## monoclinic HfO2, nitrogen dopant on an oxygen site, on the O site with 3 Hf neighbours at a mean 2.08 Å, net spin 0 μB at charge +1 and 1 μB at charge 0
HISS results
remark: one charge is never the lowest (negative U); a lower electronic state was found; from an extrapolated curve; such values missed their lab check
reorganisation energy λ for q = 0, starting at the q = +1 equilibrium geometry: 4.81 eV